CGe₃Si₃Zr in Pmm2, No. 25
functional: DFT-PBE
remark: doubtful: it includes the strain energy of another functional's geometry
ΔEf: 0.09 eV per atom

AgCo3 in Pmmm
functional: DFT (r2SCAN)
remark: doubtful: it includes the strain energy of another functional's geometry
ΔEf: 0.28 eV per atom

CsF₄Gd in Pnma, No. 62
functional: PBE+U
ΔEf: -3.92 eV per atom

Al₂Cu₅Rh in R3̄m, No. 166
functional: DFT-PBE
ΔEf: -0.23 eV per atom

Li₂O₈Ti₃V in P6₃mc, No. 186
functional: PBE+U
ΔEf: -3.09 eV per atom

ClH₂Sc in P6/mmm, No. 191
functional: DFT-PBE
ΔEf: -0.96 eV per atom

TiSiC2 in P3m1, P3m1 order with 38% unlike pairs
functional: PET-OMAD-S (machine-learned potential)
ΔEf: -0.10 eV per atom

Mo9CoB6 in I4/m
functional: DFT-PBE
ΔEf: -0.38 eV per atom